DFT results

## Ir(111) surface with a 1/4 ML (2×2) oxygen overlayer in fcc hollow sites, surface Ir atom (bonded to 9 Ir, and to C of the adsorbate; 1.2 Å below the adsorbate-free surface's top heavy atom; one of 2 alike) beside reacted GaMe3 (split into CH3Ga (on Ir) and 2 × CH3 (on Ir)), areal coverage of 0.98 per square nanometer
RPBE ΔSCF on r²SCAN+rVV10 geometries results
remark: its lab check passed, but had no case like this; other products may be lower
core-level Ir 4f7/2 binding energy (from the Fermi level, calibrated to one measured line): 60.39 eV
core-level Ir 4f7/2 binding-energy shift (relative to the substrate's own line): -0.42 eV